Computed values

When SnSi7 (Amm2) (on the lattice of GeSi7) is calculated with DFT (PBEsol) (remark: doubtful), the D(E) averaged from about 0.2 eV below to about 0.2 eV above E$_{F}$ is 0.036 states/eV per atom.

We ran DFT-LDA on zinc-blende InAs (F-43m) (+2% uniaxial strain along [111]) and found that its ΔE vs. the undeformed cell is 3.141 meV atom⁻¹ and its applied uniaxial stress (σ > 0 for tension) is 1.881 GPa.

We ran r2SCAN meta-GGA on cubic BaPbFeBiO$_{6}$ (F-43m, no. 216) (alternating spin-up and spin-down (111) planes) and found that its maximum spin magnetic moment on a single atom is 2.862 μB.

When a free-standing 2D crystal of InSbTe$_{3}$ (uniaxially strained by +1% along a shortest lattice vector) is calculated with DFT (PBE) (remark: doubtful), the E$_{vac}$ − E$_{CBM}$ is 4.60 eV.

We ran LDA (VWN) on tetragonal IrNiSi$_{2}$ (P4mm, no. 99) and found that its D(E) averaged from about 0.2 eV below to about 0.2 eV above E$_{F}$ is 0.402 states/eV per atom and its avg. Fermi velocity v$_{F}$ is 4.368 10⁵ m/s.

When trigonal Al$_{3}$B$_{5}$N$_{8}$ (P3m1, no. 156) (at 0.5 GPa) is calculated with PBE+D3(BJ), the lattice constant a is 2.616 Å, the length of lattice vector c is 25.90 Å, the mass per unit volume is 2.672 g/cm3, the mean NN distance is 1.634 Å, the shortest N–neighbor distance in the first coordination shell is 1.511 Å and the maximum distance from N to its first-shell neighbors is 2.015 Å.

When tetragonal Ba$_{2}$HfMnO$_{6}$ (P4/mmm, no. 123) is calculated with SevenNet-l3i5 (machine-learned potential) (remark: not the ground state), the G$_{VRH}$ is 94.94 GPa, the E$_{VRH}$ is 235.1 GPa, the elastic modulus C$_{11}$ is 290.1 GPa, the elastic modulus C$_{12}$ is 92.70 GPa, the elastic modulus C$_{13}$ is 81.96 GPa and the elastic modulus C$_{33}$ is 257.6 GPa.

When alpha-bismuth is calculated with DFT (PBE), the mass per unit volume is 9.426 g/cm3, the mean NN distance is 3.110 Å, the lattice constant a is 4.590 Å, the length of lattice vector c is 12.11 Å and the d$_{min}$(Bi–any atom) is 3.110 Å. As measured, it has a density of 9.8 g/cm³ (rhombohedral, 298 K) and a = 4.55, c = 11.862 Å (rhombohedral).

When monoclinic CdZnGa$_{4}$O$_{8}$ (C2/m, no. 12) is calculated with DFT (PBE), the electron effective mass is 0.18 m_0.

We ran DFT (PBEsol) on hexagonal CdIn$_{2}$HfO$_{6}$ (P-6m2, no. 187) (remark: doubtful: it includes the strain energy of another functional's geometry) and found that its formation energy from the elements is -1.89 eV/atom.

We ran DFT (PBE) on tetragonal scandium aluminate (ScAlO$_{3}$) (I4/mcm, no. 140) and found that its formation energy from the elements is -3.05 eV/atom.

When orthorhombic HfSnSiGeO$_{8}$ (Imm2, no. 44) is calculated with SevenNet-0 (machine-learned potential), the bulk modulus K is 218 GPa.